DFT results

Q: What does MACE-MPA-0+D3(BJ) (machine-learned potential) give for ScInGa2O6 (Cm)?
A: The polycrystalline shear modulus in the Voigt-Reuss-Hill approximation is 24.16 GPa, the polycrystalline Young's modulus (Hill) is 67.59 GPa, the maximum zone-centre phonon frequency ω_max of the modelled cell is 733.5 cm-1, the mixing energy relative to InGaO3 and ScGaO3 in the Cm structure is 10.23 meV per atom, the Poisson's ratio from the Hill-averaged bulk and shear moduli is 0.399 and the isotropic aggregate VP is 5.099 km/s.

Task: estimate the PET-MAD-S 1.6 (machine-learned potential) result for InGaAlN3 (Cm).
Answer: polycrystalline shear modulus in the Voigt-Reuss-Hill approximation 92.48 GPa and polycrystalline Young's modulus (Hill) 236.7 GPa

Task: estimate the DFT (PBEsol) result for LuInScAlO6 (R3).
Answer: polycrystalline shear modulus in the Voigt-Reuss-Hill approximation 75.86 GPa, polycrystalline Young's modulus (Hill) 199.0 GPa, elastic modulus C11 316.6 GPa, elastic modulus C12 163.3 GPa, elastic modulus C13 111.3 GPa and elastic modulus C33 222.4 GPa

Task: estimate the MACE-MPA-0+D3(BJ) (machine-learned potential) result for YGaInN3 (Cm).
Answer: polycrystalline shear modulus in the Voigt-Reuss-Hill approximation 41.26 GPa, polycrystalline Young's modulus (Hill) 111.6 GPa and maximum zone-centre phonon frequency ω_max of the modelled cell 601.0 cm-1